Within PBEsol0, In₄GaSb₃As₂ (Cm) (remark: doubtful: it includes the strain energy of another functional's geometry) is found to have an energy of mixing ΔE_mix (reference states: In₄GaAs₅ and In₄GaSb₅, both in space group Imm2) of 25.69 meV atom⁻¹.